First-principles data

SrZrO3–BaZrO3 perovskite superlattice with (111) orientation, 3 cation planes alternating with 1, P21 cell under zero external stress | r2SCAN+rVV10 (remark: not checked against measurements) | largest displacement of O from its ideal site: 0.45 Å